Computed values

When Cs6CaCl8 (cesium calcium chloride) (space group R-3, No. 148) is calculated with r2SCAN+rVV10, the average volume per atom is 37 Å^3/atom.

We ran r2SCAN on Hf4GaC2Te (space group P-6m2, No. 187) and found that its average volume per atom is 17 Å^3/atom.

When CeUH2I4 (space group P-6m2, No. 187) is calculated with r2SCAN+rVV10, the average volume per atom is 29 Å^3/atom.

We ran r2SCAN on the Fe-Pt compound FePt2 (space group Immm, No. 71) and found that its average volume per atom is 14 Å^3/atom.

When the Zr-Ti-Al compound ZrTiAl4 (space group F-43m, No. 216) is calculated with r2SCAN, the average volume per atom is 17 Å^3/atom.

When AgUSe3 (space group R-3) is calculated with r2SCAN+rVV10, the average volume per atom is 26 Å^3/atom.

When CoCuSb2 (cobalt copper antimonide) (space group P-3m1, No. 164) is calculated with r2SCAN, the average volume per atom is 18 Å^3/atom.

We ran r2SCAN on Ti5As2S (space group Pbam, No. 55) and found that its average volume per atom is 16 Å^3/atom.

We ran r2SCAN+U on RaNiAtO6 (space group C2) and found that its average volume per atom is 16 Å^3/atom.

When TiMnRhGe (titanium manganese rhodium germanide) (space group F-43m, No. 216) is calculated with r2SCAN, the average volume per atom is 13 Å^3/atom.

We ran r2SCAN on the Sr-Au-In compound SrAuIn2 (space group P21/m, No. 11) and found that its average volume per atom is 28 Å^3/atom.

We ran r2SCAN on Ca2Cu3Si (calcium copper silicide) (space group R-3m, No. 166) and found that its average volume per atom is 17 Å^3/atom.

When the La-Pd-Ga compound La3Pd2Ga3 (space group P-62m, No. 189) is calculated with r2SCAN, the average volume per atom is 24 Å^3/atom.

When Ta3Nb6Pt (space group P21/m) is calculated with r2SCAN, the average volume per atom is 18 Å^3/atom.

We ran r2SCAN on Mg2Rh5SiB2 (space group P4/mbm, No. 127) and found that its average volume per atom is 12 Å^3/atom.

We ran r2SCAN on the Sc-Ag-In compound ScAg2In4 (space group P4/mmm, No. 123) and found that its average volume per atom is 22 Å^3/atom.

We ran r2SCAN on Sr3BiO6 (strontium bismuth oxide) (space group P21/c, No. 14) and found that its average volume per atom is 16 Å^3/atom.

We ran r2SCAN+rVV10 on La4Sb2AsSe (space group P2/m, No. 10) and found that its average volume per atom is 32 Å^3/atom.

We ran r2SCAN on Ac6MoO12 (actinium molybdenum oxide) (space group R-3, No. 148) and found that its average volume per atom is 18 Å^3/atom.

We ran r2SCAN on the Ca-Au-Sn compound Ca5AuSn4 (space group P4/mmm, No. 123) and found that its average volume per atom is 27 Å^3/atom.

We ran r2SCAN on BaLa2CdO5 (space group I4/mcm) and found that its average volume per atom is 16 Å^3/atom.

We ran r2SCAN on CsClO2 (space group Cmcm, No. 63) and found that its average volume per atom is 23 Å^3/atom.

We ran r2SCAN on the Ca-Rh-Ga compound CaRhGa2 (space group Cmcm, No. 63) and found that its average volume per atom is 19 Å^3/atom.

We ran r2SCAN on LiMnPaS4 (space group Imma) and found that its average volume per atom is 22 Å^3/atom.